Q: What does DFT-PBE give for molybdenum boride (Mo5B6) (space group Cmmm)?
A: The electronic density of states near the Fermi level (within about 0.4 eV) is 0.412 states/eV per atom.